Computed values

Crystal & Symmetry & Method & Bulk modulus [GPa] \\
\hline
UTc$_{2}$B$_{6}$ & R$\bar{3}$m & r2SCAN meta-GGA & 273 \\
Ti$_{2}$TcRu & Fm$\bar{3}$m & r2SCAN meta-GGA & 222 \\
GdNiAl$_{4}$ & Cmcm & r2SCAN meta-GGA & 98 \\
FeBe$_{5}$ & F$\bar{4}$3m & r2SCAN meta-GGA & 133 \\